DFT results

Within r2SCAN+rVV10, FrNaCdSe2 (I-4m2, #119) is found to have a Vzz(Fr) of 1.02 ×10²¹ V/m², an asymmetry parameter η of the Fr EFG tensor of 0.00, a Vzz(Na) of 0.007 ×10²¹ V/m², an asymmetry parameter η of the Na EFG tensor of 0.00, a Na quadrupolar coupling constant CQ (absolute value) of 0.018 MHz and a highest nuclear quadrupole resonance frequency of sodium of 0.009 MHz.
Within r²SCAN, Co5Ni (Cmmm) is found to have a Vzz(Ni) of -1.16 ×10²¹ V/m², an asymmetry parameter η of the Ni EFG tensor of 0.22, a Ni quadrupolar coupling constant CQ (absolute value) of 4.53 MHz and a highest nuclear quadrupole resonance frequency of nickel of 2.28 MHz.